Relaxed structures from a DFT study of a Ga vacancy near the interface of Al2O3 on In0.5Ga0.5As(110)

They can include metastable forms and reference structures, such as a clean host or a free molecule. Learned potentials proposed many of the starting structures, and made any amorphous part.

A periodic cell (Al60As54Ga29H4In24O90, charge +2, net moment 1 μB), relaxed in HSE06:
261
Lattice="11.849 0 0 0 12.4576 0 0.4713 -0.3127 30.4117" pbc="T T T"
As 1.581 4.04 0.171
As 1.574 8.139 0.216
As 7.34 8.221 0.167
As 1.554 12.319 0.349
As 7.821 4.094 0.415
Ga 3.036 6.093 0.498
Ga 9.078 1.869 0.621
Ga 8.887 6.427 0.656
Ga 8.915 10.014 0.7
As 7.73 12.25 0.828
Ga 2.658 1.983 0.89
Ga 2.67 10.203 0.878
H 8.53 12.261 2.117
In 0.164 4.036 2.373
In 6.026 8.111 2.442
In 6.079 4.056 2.455
In 0.224 8.127 2.454
In 0.107 12.255 2.524
As 4.408 2.015 2.616
As 4.407 6.059 2.578
As 10.396 6.111 2.578
As 4.375 10.149 2.639
As 10.443 1.937 2.654
As 10.396 10.144 2.652
In 5.795 12.3 2.668
As 1.641 3.989 4.587
As 7.597 3.971 4.61
Ga 3.079 6.022 4.649
Ga 8.969 6.054 4.629
As 1.694 8.09 4.631
As 7.567 8.106 4.587
Ga 8.926 10.18 4.644
As 1.677 12.27 4.644
Ga 3.013 1.925 4.686
Ga 8.936 1.886 4.652
Ga 3.02 10.181 4.71
As 7.536 12.268 4.666
As 10.298 1.854 6.747
In 5.999 3.932 6.691
In 11.892 3.932 6.656
As 4.399 5.996 6.738
As 10.305 6.007 6.726
In 5.983 8.075 6.67
In 11.894 8.083 6.652
As 10.308 10.169 6.703
In 11.901 12.247 6.685
As 4.383 1.872 6.765
As 4.404 10.161 6.761
In 5.975 12.253 6.76
Ga 8.934 10.136 8.748
Ga 2.98 1.846 8.806
Ga 8.934 1.837 8.826
As 1.603 3.907 8.784
As 7.563 3.898 8.816
Ga 2.983 5.978 8.756
Ga 8.928 5.978 8.785
As 1.623 8.06 8.756
As 7.574 8.057 8.768
Ga 2.994 10.135 8.784
As 1.631 12.218 8.789
As 7.573 12.216 8.844
As 4.37 5.945 10.812
In 5.957 8.013 10.812
In 11.867 8.015 10.809
As 10.291 10.117 10.82
In 11.885 12.197 10.848
As 4.339 1.802 10.916
In 5.945 3.863 10.871
In 11.878 3.874 10.874
As 10.27 5.94 10.891
As 4.381 10.096 10.851
In 5.935 12.202 10.876
As 10.271 1.803 10.962
Ga 8.833 10.092 12.792
As 1.663 3.861 12.948
Ga 3.049 5.917 12.868
Ga 8.872 5.932 12.935
As 1.607 7.963 12.893
As 7.507 8.008 12.93
Ga 2.987 10.014 12.867
As 1.667 12.116 12.926
Ga 3.005 1.785 13.004
Ga 8.872 1.847 13.026
As 7.478 3.878 13.033
As 7.512 12.203 13.023
As 10.137 9.999 14.845
In 11.771 7.959 14.885
In 5.713 12.03 14.897
In 11.797 12.058 14.863
As 10.445 1.786 15.05
As 4.36 5.907 14.977
As 10.265 5.853 14.984
In 5.98 7.941 15.045
As 4.247 9.921 15.019
In 12.029 3.921 15.078
As 4.333 1.789 15.211
In 5.988 3.818 15.197
As 8.399 10.122 16.538
Ga 2.633 6.337 16.672
Ga 2.594 9.873 16.851
As 1.53 12.19 17
Ga 2.733 2.029 17.111
As 7.963 3.621 17.134
Ga 9.063 5.884 17.135
As 7.53 7.906 17.207
As 1.002 8.069 17.163
As 1.507 4.221 17.32
Ga 9.993 2.013 17.43
O 3.629 6.75 18.25
H 3.465 9.585 18.215
O 10.547 10.16 18.277
H 7.267 3.596 18.474
O 11.037 3.044 18.56
Al 11.401 11.605 18.583
O 10.529 0.687 18.812
O 3.407 1.576 18.902
O 9.996 5.672 18.915
O 5.082 4.224 19.109
Al 11.427 4.66 19.287
Al 2.198 0.227 19.397
Al 3.933 5.485 19.415
Al 3.92 8.102 19.391
O 5.317 9.22 19.508
O 5.926 12.027 19.539
Al 7.139 8.733 19.7
Al 9.9 9.422 19.703
O 8.866 7.967 19.827
O 8.034 10.232 19.763
O 0.83 11.373 19.797
Al 11.236 1.953 20.019
Al 4.117 2.842 19.966
O 2.881 4.27 20.193
Al 4.946 10.822 20.219
O 3.229 11.35 20.208
O 1.158 1.495 20.282
Al 9.028 6.32 20.275
O 2.324 8.469 20.28
O 6.031 2.468 20.441
Al 6.331 4.195 20.396
O 0.727 5.783 20.39
O 4.616 6.774 20.426
O 7.399 5.612 20.488
Al 1.899 10.198 20.526
Al 6.337 0.775 20.64
O 11.382 8.662 20.688
O 10.947 3.714 20.818
Al 0.849 7.508 20.884
O 10.15 10.806 20.929
O 8.058 0.567 21.093
Al 8.471 11.273 21.063
O 6.809 8.148 21.428
Al 1.771 4.754 21.48
O 10.648 1.24 21.622
O 3.632 2.277 21.627
Al 5.971 6.547 21.566
Al 1.952 1.928 21.792
O 5.485 4.716 21.852
O 9.855 6.097 21.873
O 5.309 0.51 22.009
Al 11.276 10.032 22.032
O 5.106 10.351 21.984
Al 8.995 1.505 22.231
O 1.268 10.059 22.164
Al 10.187 4.351 22.273
O 1.236 3.351 22.482
O 8.755 3.243 22.608
Al 6.546 9.456 22.605
O 7.851 10.666 22.587
O 2.713 5.579 22.692
O 0.637 7.152 22.69
O 1.496 0.614 22.9
Al 11.547 0.507 22.967
Al 4.908 2.052 22.958
Al 10.705 7.268 23.028
O 5.244 6.742 23.149
Al 4.775 11.707 23.14
O 10.516 8.983 23.246
Al 4.417 5.156 23.323
O 11.143 11.36 23.358
O 11.186 4.509 23.699
Al 1.999 9.755 23.735
O 9.024 0.594 23.755
O 2.931 8.283 23.846
O 6.486 2.012 23.875
Al 2.03 6.716 23.919
O 4.348 3.519 23.993
O 4.128 0.821 24.1
Al 7.6 3.344 24.129
O 3.249 10.986 24.099
O 11.33 1.714 24.239
Al 0.579 3.156 24.235
O 6.151 8.854 24.195
Al 7.933 11.63 24.238
O 6.184 11.719 24.164
Al 4.574 7.768 24.396
Al 2.391 0.672 24.455
O 10.172 6.793 24.627
Al 10.752 10.16 24.646
O 6.932 4.801 24.66
O 2.13 2.355 24.898
O 3.663 6.118 24.894
O 0.744 9.79 24.94
O 8.919 10.395 25.023
Al 9.787 1.502 25.117
Al 5.85 0.627 25.302
O 8.88 2.997 25.325
Al 11.283 5.431 25.26
O 0.961 6.479 25.386
Al 3.744 2.917 25.535
O 12.143 3.925 25.82
O 7.585 0.323 25.891
Al 6.588 8.581 25.903
Al 3.34 11.099 25.936
O 2.115 -0.085 26.011
O 7.559 7.079 26.045
O 4.857 8.248 26.127
Al 9.308 7.095 26.155
O 4.964 1.857 26.333
Al 6.881 5.384 26.284
O 4.928 11.573 26.323
O 10.816 10.348 26.435
Al 3.827 5.706 26.632
O 3.025 4.087 26.706
O 10.24 5.711 26.749
O 10.164 1.47 26.803
O 2.56 9.793 26.816
Al 0.695 9.997 26.791
Al 9.015 10.143 26.822
O 7.151 9.881 26.942
Al 9.011 3.109 27.123
O 5.41 5.513 27.081
Al 1.221 6.875 27.149
Al 1.36 3.738 27.224
O 9.469 8.411 27.304
O 2.935 7.042 27.431
O 7.768 4.367 27.464
Al 3.77 8.64 27.503
Al 7.89 0.354 27.642
O 12.192 8.327 27.6
Al 5.764 10.8 27.701
Al 1.79 0.399 27.778
O 0.971 2.044 27.776
O 0.776 5.32 27.94
O 0.541 11.542 27.941
O 9.089 11.539 27.968
Al 4.947 1.272 28.096
O 8.043 2.012 28.146
Al 11.115 1.907 28.213
O 6.276 -0.061 28.311
O 3.385 0.614 28.329
O 10.42 3.55 28.279
Al 10.887 5.253 28.336
O 4.752 9.646 28.484
Al 10.699 8.288 28.627
Al 6.982 3.345 28.805
Al 10.748 11.526 28.752
O 5.453 2.64 28.991
O 10.529 6.632 29.35
O 10.703 0.761 29.469
O 10.584 9.858 29.477
H 4.572 5.794 29.754

A periodic cell (Al60As54Ga29H4In24O90, charge +2, net moment 1 μB), relaxed in HSE06:
261
Lattice="11.849 0 0 0 12.4576 0 0.4713 -0.3127 30.4117" pbc="T T T"
As 1.586 4.05 0.166
As 1.576 8.15 0.21
As 7.339 8.227 0.168
As 1.559 12.334 0.347
As 7.818 4.098 0.418
Ga 3.04 6.105 0.494
Ga 9.075 1.875 0.632
Ga 8.883 6.431 0.66
Ga 8.915 10.017 0.706
As 7.727 12.254 0.826
Ga 2.665 1.996 0.894
Ga 2.673 10.214 0.873
H 8.529 12.263 2.115
In 0.168 4.045 2.371
In 6.026 8.12 2.446
In 6.08 4.065 2.462
In 0.228 8.136 2.452
In 0.113 12.265 2.527
As 4.411 2.023 2.62
As 4.408 6.068 2.575
As 10.399 6.119 2.575
As 4.375 10.159 2.637
As 10.448 1.945 2.656
As 10.401 10.153 2.651
In 5.798 12.308 2.674
As 1.644 3.998 4.585
As 7.604 3.979 4.612
Ga 3.084 6.03 4.649
Ga 8.975 6.063 4.629
As 1.699 8.098 4.628
As 7.573 8.116 4.586
Ga 8.933 10.188 4.647
As 1.679 12.278 4.65
Ga 3.016 1.933 4.691
Ga 8.943 1.894 4.658
Ga 3.024 10.189 4.712
As 7.543 12.276 4.667
In 6.007 3.939 6.695
In 11.9 3.941 6.659
As 4.408 6.004 6.735
As 10.311 6.016 6.723
In 5.992 8.084 6.673
In 11.902 8.092 6.654
As 10.316 10.177 6.704
In 11.91 12.255 6.701
As 4.391 1.879 6.765
As 10.306 1.862 6.751
As 4.412 10.17 6.76
In 5.984 12.261 6.761
Ga 8.945 1.845 8.833
Ga 2.991 1.852 8.809
As 1.616 3.914 8.782
As 7.573 3.906 8.816
Ga 2.995 5.985 8.755
Ga 8.937 5.987 8.785
As 1.639 8.069 8.751
As 7.582 8.067 8.769
Ga 3.006 10.147 8.786
Ga 8.946 10.146 8.752
As 1.638 12.226 8.806
As 7.584 12.225 8.843
As 4.38 5.952 10.813
In 5.963 8.024 10.814
In 11.888 8.028 10.806
As 10.312 10.128 10.818
As 4.345 1.807 10.918
In 5.953 3.869 10.872
In 11.895 3.879 10.875
As 10.297 5.952 10.877
As 4.386 10.108 10.857
In 5.946 12.211 10.875
In 11.911 12.205 10.886
As 10.29 1.808 10.964
Ga 8.859 10.105 12.791
Ga 3.054 5.922 12.867
Ga 8.906 5.945 12.919
As 1.62 7.974 12.893
As 7.538 8.015 12.916
Ga 2.988 10.038 12.874
Ga 3.013 1.781 13.011
Ga 8.895 1.849 13.03
As 1.672 3.861 12.953
As 7.519 3.894 13.009
As 1.647 12.123 12.995
As 7.535 12.211 13.012
In 11.782 7.965 14.884
As 10.144 10.003 14.856
In 5.726 12.052 14.871
As 4.368 5.915 14.971
As 10.287 5.851 14.977
In 5.991 7.942 15.009
As 4.285 9.931 15.004
In 11.819 12.043 15.01
As 10.453 1.775 15.074
In 12.042 3.908 15.09
As 4.399 1.832 15.177
In 6.033 3.852 15.161
As 8.377 10.107 16.512
Ga 2.63 6.341 16.665
Ga 2.638 9.917 16.836
As 1.651 12.235 17.009
Ga 2.801 1.996 17.072
As 7.962 3.619 17.131
Ga 9.064 5.873 17.113
As 1.033 8.11 17.148
As 7.519 7.888 17.187
As 1.545 4.208 17.312
Ga 9.983 2.006 17.451
O 3.626 6.737 18.248
H 3.48 9.554 18.216
O 10.507 10.126 18.312
H 7.229 3.64 18.45
O 11.068 3.023 18.552
O 10.447 0.703 18.925
O 3.41 1.569 18.913
O 10.006 5.639 18.899
O 5.065 4.209 19.123
Al 11.069 11.526 19.112
Al 11.456 4.652 19.253
Al 2.155 0.228 19.364
Al 3.918 5.474 19.415
Al 3.905 8.094 19.376
O 5.315 9.201 19.517
O 6.015 11.957 19.591
Al 7.107 8.673 19.696
Al 9.837 9.283 19.66
O 8.812 7.859 19.794
O 8.083 10.132 19.805
O 0.815 11.367 19.834
Al 11.231 1.987 20.045
Al 4.094 2.833 19.97
O 2.864 4.265 20.201
Al 4.944 10.803 20.227
O 3.232 11.348 20.192
O 1.143 1.493 20.294
Al 9.02 6.231 20.267
O 2.301 8.464 20.274
O 6.023 2.447 20.447
Al 6.308 4.169 20.41
O 0.72 5.787 20.39
O 4.604 6.767 20.426
O 7.389 5.563 20.503
Al 1.917 10.199 20.522
Al 6.334 0.763 20.659
O 11.312 8.646 20.689
O 10.945 3.723 20.809
O 10.211 10.922 20.799
Al 0.825 7.512 20.878
Al 8.454 11.272 21.036
O 8.061 0.563 21.108
O 6.802 8.121 21.436
Al 1.755 4.75 21.484
O 3.623 2.282 21.642
Al 5.952 6.526 21.574
O 10.652 1.26 21.651
Al 1.946 1.921 21.796
O 5.459 4.701 21.86
O 9.846 6.08 21.873
O 5.282 0.498 22.006
Al 11.266 10.045 21.997
O 5.106 10.334 21.99
O 1.252 10.036 22.148
Al 8.993 1.505 22.247
Al 10.192 4.342 22.279
O 1.222 3.343 22.488
O 8.757 3.241 22.616
Al 6.555 9.443 22.602
O 7.878 10.652 22.567
O 2.691 5.572 22.702
O 0.618 7.165 22.685
O 1.493 0.607 22.911
Al 11.548 0.514 22.985
Al 4.9 2.048 22.962
Al 10.684 7.275 23.013
Al 4.766 11.693 23.14
O 5.229 6.729 23.155
O 10.475 8.998 23.196
Al 4.395 5.148 23.331
O 11.114 11.356 23.315
O 11.183 4.506 23.707
Al 1.988 9.748 23.723
O 9.028 0.59 23.767
O 2.922 8.279 23.84
O 6.488 2.008 23.858
Al 2.015 6.718 23.92
O 4.345 3.514 24.007
O 4.13 0.811 24.11
Al 7.596 3.342 24.131
O 3.24 10.977 24.09
O 6.189 11.712 24.147
Al 0.58 3.155 24.248
O 6.151 8.846 24.191
Al 7.933 11.631 24.238
O 11.336 1.706 24.267
Al 4.565 7.763 24.395
Al 2.391 0.674 24.461
O 10.173 6.812 24.623
Al 10.733 10.154 24.619
O 6.935 4.8 24.663
O 2.132 2.355 24.906
O 3.647 6.116 24.899
O 0.722 9.786 24.915
O 8.904 10.38 25.01
Al 9.785 1.502 25.131
Al 5.838 0.61 25.302
O 8.873 2.993 25.332
Al 11.28 5.437 25.261
O 0.952 6.487 25.387
Al 3.744 2.917 25.55
O 12.145 3.931 25.827
O 7.576 0.311 25.889
Al 6.582 8.578 25.901
Al 3.331 11.094 25.929
O 2.102 -0.095 26.007
O 7.555 7.079 26.047
O 4.849 8.25 26.122
Al 9.304 7.101 26.152
O 4.967 1.853 26.335
Al 6.878 5.383 26.287
O 4.924 11.565 26.306
O 10.805 10.356 26.406
Al 3.818 5.707 26.636
O 3.021 4.085 26.718
O 10.231 5.712 26.743
O 10.153 1.468 26.816
O 2.545 9.786 26.797
Al 0.679 10 26.775
Al 9.01 10.145 26.814
O 7.145 9.881 26.938
Al 9.001 3.109 27.13
O 5.404 5.516 27.076
Al 1.356 3.74 27.239
Al 1.212 6.881 27.151
O 9.466 8.418 27.3
O 2.927 7.043 27.431
O 7.759 4.366 27.471
Al 3.757 8.642 27.497
Al 7.885 0.351 27.642
O 12.18 8.334 27.591
Al 5.756 10.798 27.694
Al 1.78 0.392 27.781
O 0.964 2.041 27.778
O 0.766 5.327 27.942
O 0.527 11.536 27.936
O 9.086 11.538 27.964
Al 4.942 1.27 28.098
O 8.03 2.01 28.148
Al 11.11 1.909 28.221
O 6.268 -0.065 28.305
O 3.382 0.603 28.31
O 10.414 3.553 28.278
Al 10.877 5.258 28.333
O 4.737 9.652 28.474
Al 10.691 8.293 28.627
Al 6.973 3.343 28.812
Al 10.741 11.529 28.761
O 5.443 2.637 28.996
O 10.521 6.638 29.345
O 10.699 0.763 29.474
O 10.58 9.861 29.477
H 4.574 5.804 29.747

A periodic cell (Al60As54Ga29H4In24O90, charge +1), relaxed in HSE06:
261
Lattice="11.849 0 0 0 12.4576 0 0.4713 -0.3127 30.4117" pbc="T T T"
As 1.564 4.015 0.195
As 1.559 8.114 0.233
As 7.348 8.215 0.175
As 7.825 4.09 0.426
As 1.527 12.287 0.374
Ga 3.023 6.068 0.516
Ga 9.087 1.868 0.619
Ga 8.895 6.418 0.662
Ga 8.918 10.018 0.703
As 7.727 12.25 0.824
Ga 2.623 1.952 0.927
Ga 2.655 10.176 0.899
H 8.515 12.263 2.119
In 0.154 4.023 2.404
In 6.069 4.04 2.469
In 0.213 8.111 2.476
In 6.024 8.095 2.454
As 4.392 1.998 2.631
As 4.397 6.045 2.591
As 10.384 6.096 2.595
As 4.367 10.131 2.649
In 0.095 12.237 2.558
As 10.432 1.922 2.663
As 10.383 10.129 2.664
In 5.785 12.286 2.68
As 1.629 3.976 4.613
As 7.578 3.955 4.626
As 1.68 8.075 4.65
As 7.55 8.09 4.605
Ga 3.002 1.91 4.716
Ga 8.921 1.871 4.667
Ga 3.071 6.009 4.671
Ga 8.953 6.038 4.651
Ga 3.011 10.163 4.73
Ga 8.91 10.163 4.659
As 1.665 12.255 4.67
As 7.522 12.252 4.672
In 5.983 3.916 6.722
In 11.875 3.919 6.688
As 10.282 5.992 6.744
In 5.972 8.058 6.703
In 11.876 8.066 6.678
As 10.289 10.154 6.713
In 11.883 12.234 6.716
As 10.277 1.841 6.76
As 4.364 1.857 6.793
As 4.383 5.981 6.759
As 4.388 10.144 6.776
In 5.959 12.239 6.772
Ga 2.956 1.837 8.847
Ga 8.908 1.822 8.848
As 1.58 3.898 8.812
As 7.533 3.885 8.847
Ga 2.967 5.965 8.787
Ga 8.911 5.957 8.82
As 1.6 8.042 8.777
As 7.555 8.039 8.798
Ga 2.971 10.117 8.805
Ga 8.912 10.126 8.764
As 1.611 12.205 8.812
As 7.545 12.201 8.85
In 11.843 7.993 10.84
As 10.28 10.1 10.819
In 11.877 3.846 10.93
In 5.915 3.852 10.921
As 4.331 5.938 10.85
As 10.252 5.915 10.92
In 5.932 8.001 10.855
As 4.346 10.079 10.86
In 5.887 12.196 10.879
In 11.864 12.189 10.879
As 4.301 1.795 10.952
As 10.249 1.794 10.969
Ga 8.785 10.157 12.761
Ga 2.983 5.899 12.907
As 1.543 7.966 12.941
Ga 2.951 10.002 12.885
Ga 8.822 1.817 13.022
As 1.673 3.793 13
Ga 8.822 5.943 12.956
As 7.477 8.031 12.967
As 1.637 12.104 12.954
As 7.435 12.214 12.987
Ga 3.071 1.707 13.127
As 7.449 3.872 13.072
In 11.657 8.066 14.925
As 9.982 10.104 14.873
In 11.752 12.065 14.888
As 4.313 5.828 14.992
As 10.239 5.897 14.987
As 4.218 9.931 14.992
As 10.406 1.804 15.053
In 11.986 3.943 15.095
In 5.87 7.895 15.051
In 5.925 3.712 15.233
As 4.487 1.525 15.28
In 6.197 11.629 15.263
Ga 2.582 6.337 16.667
As 8.326 10.374 16.683
Ga 2.586 9.855 16.822
As 1.532 12.179 17
Ga 2.804 1.997 17.061
As 7.95 3.697 17.138
Ga 9.029 5.993 17.132
As 7.449 8.04 17.18
As 0.966 8.078 17.171
As 1.505 4.191 17.321
Ga 9.96 2.025 17.435
O 3.587 6.781 18.241
H 3.458 9.578 18.199
O 10.642 10.135 18.338
H 7.3 3.634 18.504
O 10.941 3.073 18.589
Al 11.418 11.622 18.594
O 10.538 0.699 18.814
O 3.397 1.599 18.903
O 10.022 5.718 18.907
O 5.074 4.276 19.077
Al 11.47 4.693 19.233
Al 2.186 0.264 19.39
Al 3.918 5.522 19.401
Al 3.912 8.144 19.361
O 5.316 9.252 19.509
O 5.912 12.048 19.477
Al 7.143 8.771 19.688
Al 9.91 9.453 19.733
O 8.866 8.002 19.816
O 8.035 10.268 19.821
O 0.835 11.423 19.831
Al 4.125 2.874 19.936
Al 11.206 1.986 20.043
O 2.889 4.289 20.184
Al 4.951 10.853 20.203
O 3.24 11.392 20.211
O 1.143 1.522 20.297
Al 6.338 4.226 20.345
Al 9.053 6.357 20.266
O 2.332 8.526 20.285
O 6.013 2.49 20.358
O 0.788 5.861 20.379
O 4.611 6.815 20.405
O 7.416 5.645 20.478
Al 1.914 10.25 20.531
Al 6.334 0.799 20.571
O 11.136 3.792 20.808
O 11.366 8.678 20.76
Al 0.874 7.562 20.888
O 10.163 10.848 20.955
O 8.034 0.603 21.072
Al 8.493 11.333 21.092
O 6.818 8.177 21.426
Al 1.778 4.782 21.463
Al 5.972 6.579 21.535
O 10.527 1.337 21.637
O 3.679 2.306 21.62
Al 1.995 1.949 21.776
O 5.49 4.747 21.809
O 9.926 6.165 21.85
O 5.314 0.497 21.953
O 5.117 10.364 21.979
Al 11.288 10.086 22.053
Al 10.348 4.436 22.229
O 1.277 10.098 22.171
Al 8.764 1.636 22.303
O 1.307 3.37 22.487
O 8.927 3.425 22.586
Al 6.569 9.485 22.601
O 7.856 10.724 22.619
O 2.737 5.575 22.705
O 0.689 7.216 22.71
O 1.504 0.643 22.883
Al 11.513 0.589 22.909
Al 5.046 2.083 22.868
Al 10.749 7.338 23.013
O 5.257 6.756 23.132
Al 4.794 11.734 23.1
O 6.823 2.225 23.23
Al 4.459 5.151 23.304
O 10.545 9.046 23.292
O 11.156 11.435 23.37
O 11.32 4.598 23.672
Al 2 9.772 23.724
O 9.017 0.656 23.801
Al 2.065 6.733 23.916
O 2.958 8.315 23.875
O 4.498 3.5 24.004
Al 7.711 3.531 23.99
O 4.225 0.854 24.108
O 3.234 11.043 24.089
O 11.38 1.786 24.211
Al 0.659 3.196 24.21
O 6.174 8.868 24.198
O 6.16 11.715 24.183
Al 7.926 11.694 24.265
Al 2.444 0.662 24.414
Al 4.604 7.773 24.393
O 10.208 6.824 24.61
O 6.93 4.862 24.664
Al 10.763 10.241 24.66
O 2.193 2.355 24.871
O 3.702 6.121 24.895
O 0.776 9.862 24.962
Al 9.851 1.614 25.063
O 8.923 10.462 25.052
Al 11.338 5.47 25.244
O 8.884 3.07 25.288
O 1.007 6.511 25.399
Al 5.695 0.354 25.51
Al 3.803 2.881 25.505
O 12.19 3.945 25.803
O 7.468 0.296 25.921
Al 6.603 8.596 25.905
Al 3.272 11.045 25.927
O 2.159 -0.055 26.011
O 7.586 7.103 26.047
Al 9.34 7.116 26.134
O 4.873 8.263 26.135
Al 6.899 5.416 26.295
O 4.965 1.783 26.364
O 4.869 11.437 26.385
O 10.821 10.356 26.459
Al 3.853 5.692 26.625
O 3.075 4.06 26.687
O 10.283 5.738 26.731
O 10.15 1.511 26.763
Al 0.692 9.987 26.814
Al 9.019 10.156 26.834
O 2.553 9.759 26.856
O 7.15 9.881 26.978
Al 9.001 3.122 27.094
O 5.434 5.538 27.104
Al 1.398 3.739 27.203
Al 1.245 6.876 27.164
O 9.477 8.421 27.303
O 2.96 7.019 27.444
O 7.782 4.39 27.467
Al 3.787 8.612 27.525
Al 7.863 0.361 27.647
O 12.195 8.319 27.61
Al 1.8 0.417 27.769
O 0.972 2.053 27.754
Al 5.762 10.743 27.79
O 0.803 5.31 27.94
O 0.557 11.555 27.934
O 9.082 11.565 27.966
O 8.028 2.024 28.122
Al 4.934 1.299 28.161
Al 11.111 1.926 28.182
O 6.241 -0.073 28.324
O 10.412 3.563 28.257
Al 10.905 5.256 28.32
O 3.377 0.635 28.374
Al 10.697 8.286 28.631
O 4.753 9.586 28.554
Al 10.754 11.537 28.739
Al 6.999 3.371 28.807
O 5.465 2.677 29.007
O 10.535 6.626 29.344
O 10.705 0.777 29.438
O 10.583 9.868 29.465
H 4.551 5.769 29.765
